DFT results

With HSE06//r2SCAN+rVV10, we obtain for the reaction S(g) → S(surface) on bare buckled-dimer Ge(100), p(2×2) cell, following sulfur adsorption to 3.1 × 10¹⁴ cm⁻² (A = 1.28 nm² per surface cell) (remark: r2SCAN+rVV10 missed its lab check on metals; a rebuilt layer, which a real surface needn't reach) a mean reaction energy (from zero up to this coverage) of -3.93 eV.
Calculations on the reaction O(surface) + F2(g) → 2 F(surface) + 1/2 O2(g) on rearranged form of fluorinated α-Al2O3(1-102), with terminal F and bridging F, after replacing 1.6 O per nm² by 2 F each (A = 1.22 nm² per surface cell) with HSE06//r2SCAN+rVV10 (remark: not checked against measurements; a rebuilt layer, which a real surface needn't reach) yield a mean reaction energy (from zero up to this coverage) of -4.80 eV.
With HSE06//r2SCAN+rVV10, we obtain for the reaction H(g) → H(surface) on 4H-SiC(112̄0) with 11.2 H per nm² adsorbed onto the initially bare surface (A = 1.07 nm² per surface cell) (remark: r2SCAN+rVV10 missed its lab check on metals) a mean reaction energy (from zero up to this coverage) of -3.56 eV.
With rev-vdW-DF2//r2SCAN+rVV10, we obtain for the reaction 1/2 S2(g) → S(surface) on S-adsorbed Ru(101̄0) (θ = 2.2 S/nm², initially adsorbate-free surface) (A = 0.92 nm² per surface cell) (remark: r2SCAN+rVV10 missed its lab check; r2SCAN+rVV10's magnetism here may be an artefact) a mean reaction energy (from zero up to this coverage) of -3.59 eV and a mean reaction energy (from 1.1 per nm² up to this coverage) of -3.59 eV.
Calculations on the reaction O(surface) + Cl2(g) → 2 Cl(surface) + 1/2 O2(g) on rutile GeO₂ with 5.6 substitutions per nm² (2 Cl for one O) on its originally clean (110) facet (A = 1.07 nm² per surface cell) with RPBE//r2SCAN+rVV10 (remark: not checked against measurements; a rebuilt layer, which a real surface needn't reach; sensitive to the slab's thickness) yield a mean reaction energy (from zero up to this coverage) of -0.43 eV.
With rev-vdW-DF2//r2SCAN+rVV10, we obtain for the reaction 1/2 N2(g) → N(surface) on N-adsorbed Ag(111) (θ = 13.9 N/nm², initially adsorbate-free surface) (A = 0.86 nm² per surface cell) (remark: r2SCAN+rVV10 missed its lab check; a rebuilt layer, which a real surface needn't reach; the slab may be too thin) a mean reaction energy (from zero up to this coverage) of 2.65 eV and a mean reaction energy (from 10.4 per nm² up to this coverage) of 2.99 eV.
Calculations on the reaction HBr(g) → Br(surface) + 1/2 H2(g) on Br-adsorbed Ir(100) (θ = 3.4 Br/nm², initially adsorbate-free surface) (A = 1.18 nm² per surface cell) with rev-vdW-DF2//r2SCAN+rVV10 (remark: r2SCAN+rVV10 missed its lab check) yield a mean reaction energy (from zero up to this coverage) of -1.56 eV.
Calculations on the reaction 1/2 Br2(g) → Br(surface) on Br-adsorbed InP(110) (θ = 4.1 Br/nm², initially adsorbate-free surface) (A = 1.47 nm² per surface cell) with RPBE//r2SCAN+rVV10 (remark: r2SCAN+rVV10 missed its lab check on metals; a rebuilt layer, which a real surface needn't reach) yield a mean reaction energy (from zero up to this coverage) of -1.30 eV and a mean reaction energy (from 2.7 per nm² up to this coverage) of -1.26 eV.
With RPBE//r2SCAN+rVV10, we obtain for the reaction HI(g) → I(surface) + 1/2 H2(g) on initially bare Rh(100), after adsorbing 10.5 I per nm² (1.15 nm² cell) (remark: r2SCAN+rVV10 missed its lab check; a rebuilt layer, which a real surface needn't reach; r2SCAN+rVV10's magnetism here may be an artefact) a mean reaction energy (from zero up to this coverage) of -0.91 eV.